With PBEsol, we obtain for HfVAl2 (I4/mmm) a lowest optical phonon at the zone centre (negative if imaginary) of 92.32 cm⁻¹, a resistivity from phonons at 300 K (in the basal plane) of 21.46 μΩ cm, a resistivity from phonons at 300 K (along c) of 24.01 μΩ cm, an electron-phonon coupling constant λ of 0.420 and an electrons' mean free path at 300 K of 6.417 nm.
With BLYP, we obtain for CuMnAs (P4/nmm) (-3% (001) biaxial strain, out-of-plane dimension fixed) (remark: not the ground state) a calculated band gap of 0.00 eV.
Calculations on SrPd₂As₂ (Fmmm) with r²SCAN yield a bulk modulus of 90 GPa.
Calculations on Sc₄Ag₄Al₃In (Imm2) with PET-OMat-S (machine-learned potential) yield a bulk modulus of 78 GPa.